Calculated properties

We ran r2SCAN on Ni34Zn12N11 (P4/mmm) and found that its bulk modulus B is 199 GPa.
When aluminum tungsten oxide (AlW2O6) (P42/mnm, #136) is calculated with r2SCAN, the bulk modulus B is 286 GPa.
We ran r²SCAN+rVV10 on Na2Cd (P63/mmc) and found that its bulk modulus B is 14 GPa.
We ran r2SCAN on Ru2VSi (Fm-3m) and found that its bulk modulus B is 273 GPa.
When CuCrO2 (R-3m) is calculated with r²SCAN+U, the bulk modulus B is 170 GPa. When it is measured, the bulk modulus is 156 GPa (delafossite, powder, 298 K, 3rd-order Birch-Murnaghan fit, high-pressure XRD).
When Sr3BN3 (P4/mmm) is calculated with r2SCAN, the bulk modulus B is 72 GPa.
We ran r²SCAN+rVV10 on RbYSn2O6 (P21/c) and found that its bulk modulus B is 109 GPa.
When titanium tantalum carbide (Ti4Ta2C5) (C2/m, #12) is calculated with r2SCAN, the bulk modulus B is 231 GPa.